Computed values

HSE06 hybrid DFT run on baddeleyite-type hafnium(IV) oxide, La(Hf)–In(Hf) complex (remark: the host may rearrange around In_Hf–La_Hf(0)) finished: total spin moment for q = 0 = 0 μ_B